Calculated properties

## monoclinic Ga2O3, C interstitial defect, charge +1, spin 1/2, about C1 symmetry, nucleus: Ga with 6 O at 1.93 to 2.08 Å, 3.2 Å from the atom with the most spin
DD-PBE0 on HSE06 geometries results
remark: this charge is never the stable one
⁶⁹Ga quadrupolar coupling constant CQ: 19.1 MHz
integrated spin magnetization in the atom's Voronoi volume: 0.012 electrons

## wurtzite GaN, pair made of N-site As and Ga-site Mn, charge 0, spin 2, about C3v symmetry, nucleus: Ga with 4 N at 1.92 to 1.99 Å, 2.8 Å from the atom with the most spin, mean of 3 alike
DD-PBE0 on HSE06 geometries results
⁶⁹Ga quadrupolar coupling constant CQ: 10.8 MHz
integrated spin magnetization in the atom's Voronoi volume: 0.004 electrons